Computed values

SC16 gallium(III) arsenide, +1.5% (111) biaxial strain by CHGNet 0.3.0+D3(BJ) (machine-learned potential) → strain energy 1.936 meV/atom, mean biaxial stress (tension positive) 0.971 GPa